DFT results

Crystal & Symmetry & System & Functional & Surface energy γ [J/m^2] \\
\hline
FeCo3 & Fm-3m & (110) surface, ending in FeCo3 over FeCo3 & r2SCAN & 2.45 \\